Calculated properties

* HgAg4 (Immm): optPBE-vdW formation enthalpy 0.05 eV/atom